DFT results

DFT-PBEsol run on Ba2OsAlO6 in Fm-3m, cubic (remark: not the ground state) finished: electronic density of states near the Fermi level (within about 0.2 eV) = 0.294 states/eV per atom, degree of spin polarisation around E_F = 17.17 %, Hill-averaged shear modulus G_H = 98.09 GPa, Hill-averaged Young's modulus = 247.6 GPa, c11 = 267.8 GPa, c12 = 126.0 GPa